Calculated properties

Ti3Sr2BaO9 (#156)
functional: MACE-MPA-0 (machine-learned potential)
transverse wave speed cT in a polycrystalline solid: 3.356 km/s
Debye temperature from elastic wave velocities: 477.5 K

L1₂-ordered Pt3Ag
functional: PBE
transverse wave speed cT in a polycrystalline solid: 1.865 km/s
Debye temperature from elastic wave velocities: 248.3 K

InScYN3 (#47)
functional: MACE-MPA-0 (machine-learned potential)
transverse wave speed cT in a polycrystalline solid: 4.360 km/s
Debye temperature from elastic wave velocities: 609.8 K

LuLa2Cs3S6 (#12)
functional: PET-OMat-S (machine-learned potential)
transverse wave speed cT in a polycrystalline solid: 2.161 km/s
Debye temperature from elastic wave velocities: 226.7 K

SnTiGe4Si2O16 (#25)
functional: MACE-MPA-0 (machine-learned potential)
transverse wave speed cT in a polycrystalline solid: 4.894 km/s
Debye temperature from elastic wave velocities: 757.5 K

GaInSc4Y2N8 (#6)
functional: PET-OMAD-S+D3(BJ) (machine-learned potential)
transverse wave speed cT in a polycrystalline solid: 4.456 km/s
Debye temperature from elastic wave velocities: 651.0 K

Fe3NiSb3As5 (Pm)
functional: PET-OMat-S (machine-learned potential)
transverse wave speed cT in a polycrystalline solid: 2.696 km/s
Debye temperature from elastic wave velocities: 343.4 K

Sc2AlInGa2N6 (C2)
functional: SevenNet-l3i5 (machine-learned potential)
transverse wave speed cT in a polycrystalline solid: 3.832 km/s
Debye temperature from elastic wave velocities: 576.4 K

Ni6Pd6CoFeV2 (#121)
functional: MACE-MPA-0 (machine-learned potential)
transverse wave speed cT in a polycrystalline solid: 2.953 km/s
Debye temperature from elastic wave velocities: 417.7 K

W2ReO9 (#164)
functional: MACE-MPA-0 (machine-learned potential)
transverse wave speed cT in a polycrystalline solid: 4.030 km/s
Debye temperature from elastic wave velocities: 552.3 K

NaLiTa2O6 (R3)
functional: PBEsol
transverse wave speed cT in a polycrystalline solid: 2.388 km/s
Debye temperature from elastic wave velocities: 347.1 K

Sc3ZrB2C4 (#38)
functional: PET-OMAD-S (machine-learned potential)
transverse wave speed cT in a polycrystalline solid: 4.210 km/s
Debye temperature from elastic wave velocities: 618.9 K

Li6Sb2SeS5 (#1)
functional: PET-OMat-S (machine-learned potential)
transverse wave speed cT in a polycrystalline solid: 2.474 km/s
Debye temperature from elastic wave velocities: 292.2 K

Hg2PtPd3Te6 (#12)
functional: PET-OMat-S (machine-learned potential)
transverse wave speed cT in a polycrystalline solid: 1.377 km/s
Debye temperature from elastic wave velocities: 156.3 K

Cs4MnCoS4 (I222)
functional: PBE
transverse wave speed cT in a polycrystalline solid: 1.462 km/s
Debye temperature from elastic wave velocities: 153.7 K

KCs3Se6 (#8)
functional: PET-MAD-S 1.6 (machine-learned potential)
transverse wave speed cT in a polycrystalline solid: 1.248 km/s
Debye temperature from elastic wave velocities: 123.7 K

AlNaK2AsP (#46)
functional: PET-OMat-S (machine-learned potential)
transverse wave speed cT in a polycrystalline solid: 2.510 km/s
Debye temperature from elastic wave velocities: 275.7 K

Mo3V (#65)
functional: PBEsol
transverse wave speed cT in a polycrystalline solid: 3.391 km/s
Debye temperature from elastic wave velocities: 460.6 K

ScYCaTe2Se2 (#10)
functional: PET-OMat-S+D3(BJ) (machine-learned potential)
transverse wave speed cT in a polycrystalline solid: 2.376 km/s
Debye temperature from elastic wave velocities: 256.4 K

Mg3Pb2SnSe6 (#12)
functional: PET-OMat-S (machine-learned potential)
transverse wave speed cT in a polycrystalline solid: 2.151 km/s
Debye temperature from elastic wave velocities: 243.7 K

Ru2TeSe3 (#4)
functional: PBEsol
transverse wave speed cT in a polycrystalline solid: 3.325 km/s
Debye temperature from elastic wave velocities: 415.9 K

Ba4SiGe3O12 (#1)
functional: rigid-ion Morse (force field)
transverse wave speed cT in a polycrystalline solid: 1.945 km/s
Debye temperature from elastic wave velocities: 249.3 K

Au3AgCs4O4 (#42)
functional: PBEsol
transverse wave speed cT in a polycrystalline solid: 1.187 km/s
Debye temperature from elastic wave velocities: 133.7 K

GaAl3Li4O8 (#5)
functional: MACE-MPA-0 (machine-learned potential)
transverse wave speed cT in a polycrystalline solid: 4.235 km/s
Debye temperature from elastic wave velocities: 627.7 K